Calculated properties

VRh2Ga (I4/mmm); MACE-MPA-0 (machine-learned potential); lowest q = 0 optical phonon frequency ν_opt (minus sign if imaginary): 116.5 cm^-1
BaSr2O3 (Immm, #71); DFT (PBEsol); lowest q = 0 optical phonon frequency ν_opt (minus sign if imaginary): 70.95 cm^-1
CsClF2 (Pnnm, #58); DFT (PBEsol); lowest q = 0 optical phonon frequency ν_opt (minus sign if imaginary): 24.01 cm^-1
InGa4P5 (R3m); DFT (PBEsol); lowest q = 0 optical phonon frequency ν_opt (minus sign if imaginary): 45.72 cm^-1
NiGaF6 (R-3, #148); PET-OMat-S (machine-learned potential); lowest q = 0 optical phonon frequency ν_opt (minus sign if imaginary): 139.8 cm^-1
Cr2Pd2C (R-3m); DFT (PBEsol); lowest q = 0 optical phonon frequency ν_opt (minus sign if imaginary): 78.81 cm^-1
Fe3Pt2Ni5 (P4/mmm); SevenNet-0 (machine-learned potential); lowest q = 0 optical phonon frequency ν_opt (minus sign if imaginary): 39.04 cm^-1
Ir2BiO6 (P-31m); SevenNet-0 (machine-learned potential) (remark: not the ground state); lowest q = 0 optical phonon frequency ν_opt (minus sign if imaginary): 92.66 cm^-1
W3Mo2S10 (Cm, #8); rVV10; lowest q = 0 optical phonon frequency ν_opt (minus sign if imaginary): 57.06 cm^-1
TiNbMo5 (Fmm2, #42); PET-OMAD-S (machine-learned potential); lowest q = 0 optical phonon frequency ν_opt (minus sign if imaginary): 54.04 cm^-1
InAl3As3Sb (P3m1, #156); PET-OMat-S (machine-learned potential); lowest q = 0 optical phonon frequency ν_opt (minus sign if imaginary): 41.34 cm^-1
NiAuSn6 (C2/m); DFT (PBEsol); lowest q = 0 optical phonon frequency ν_opt (minus sign if imaginary): 32.88 cm^-1
FeCoNi3 (I4mm, #107); MEAM (force field); lowest q = 0 optical phonon frequency ν_opt (minus sign if imaginary): 104.2 cm^-1
Ti5PdSb2 (I4/mcm, #140); SevenNet-l3i5 (machine-learned potential); lowest q = 0 optical phonon frequency ν_opt (minus sign if imaginary): 39.18 cm^-1
MnFe2Pt (I4/mmm, #139); DFT (PBEsol) (remark: not the ground state); lowest q = 0 optical phonon frequency ν_opt (minus sign if imaginary): 145.3 cm^-1
Mo3Co3Al2 (R32, #155); DFT (PBEsol); lowest q = 0 optical phonon frequency ν_opt (minus sign if imaginary): 76.94 cm^-1
Pd6Au2Ag (C2/m, #12); EAM (force field); lowest q = 0 optical phonon frequency ν_opt (minus sign if imaginary): 60.83 cm^-1
PtTeSe4 (P-1, #2); r2SCAN+D3(BJ); lowest q = 0 optical phonon frequency ν_opt (minus sign if imaginary): 70.20 cm^-1
Mg5In2Ga (I4/mmm, #139); PET-OMAD-S (machine-learned potential); lowest q = 0 optical phonon frequency ν_opt (minus sign if imaginary): 67.02 cm^-1
CaLaZnIn (F-43m, #216); PET-OMAD-S (machine-learned potential); lowest q = 0 optical phonon frequency ν_opt (minus sign if imaginary): 82.31 cm^-1
AuAg4 (R-3m, #166); DFT (PBEsol); lowest q = 0 optical phonon frequency ν_opt (minus sign if imaginary): 37.57 cm^-1
BaMnP2Se8 (P-3, #147); DFT (PBEsol); lowest q = 0 optical phonon frequency ν_opt (minus sign if imaginary): 41.93 cm^-1
Ag2CuPS4 (I-4, #82); PET-OMAD-S+D3(BJ) (machine-learned potential); lowest q = 0 optical phonon frequency ν_opt (minus sign if imaginary): 18.35 cm^-1
SrAg2Al2 (P4/nmm, #129); DFT (PBEsol); lowest q = 0 optical phonon frequency ν_opt (minus sign if imaginary): 56.44 cm^-1